Simulation summary

## LaPd2Zn10 [Fmmm]
r2SCAN results
reflectivity (450 nm): 64 %
reflectivity (550 nm): 64 %
reflectivity (633 nm): 67 %
reflectivity (650 nm): 69 %

## L21 Au2ZrIn
r2SCAN results
reflectivity (450 nm): 56 %
reflectivity (550 nm): 57 %
reflectivity (633 nm): 59 %
reflectivity (650 nm): 59 %

## LiRhGa2 [Fm-3m]
r2SCAN results
reflectivity (450 nm): 42 %
reflectivity (550 nm): 38 %
reflectivity (633 nm): 50 %
reflectivity (650 nm): 57 %

## Ca10Bi4O3 [I4/mmm]
r2SCAN+rVV10 results
reflectivity (450 nm): 32 %
reflectivity (550 nm): 25 %
reflectivity (633 nm): 17 %
reflectivity (650 nm): 15 %

## Tc3Ir [P6_3/mmc]
r2SCAN results
reflectivity (450 nm): 69 %
reflectivity (550 nm): 60 %
reflectivity (633 nm): 57 %
reflectivity (650 nm): 57 %

## Mg3Ni2Ga3 [Cmcm]
r2SCAN results
reflectivity (450 nm): 53 %
reflectivity (550 nm): 60 %
reflectivity (633 nm): 67 %
reflectivity (650 nm): 68 %

## Li2B24C [P-4n2]
r2SCAN results
reflectivity (450 nm): 16 %
reflectivity (550 nm): 17 %
reflectivity (633 nm): 23 %
reflectivity (650 nm): 24 %

## ScPd7As2 [I4/mmm]
r2SCAN results
reflectivity (450 nm): 55 %
reflectivity (550 nm): 56 %
reflectivity (633 nm): 59 %
reflectivity (650 nm): 59 %